{"compound": "SbFeO₂F₂", "space_group": "C2/c", "method": "DFT-LDA", "remark": "doubtful", "mean electron mass [m_e]": 5.87}
{"compound": "LiInO", "space_group": "P4/mmm", "system": "10 GPa", "method": "GGA-PBEsol", "volume [Å³/atom]": 11.9}
{"compound": "Sn₂ScKO₆", "space_group": "P4/mmm", "method": "AM05", "mean electron mass [m_e]": 0.24}
{"compound": "salt of tartar", "space_group": "P6₃/mmc", "system": "uniaxially strained by -1.5% along [0001]", "method": "GGA-PBE", "energy relative to the unstrained cell [meV/atom]": 0.381, "uniaxial stress, positive in tension [GPa]": -0.291}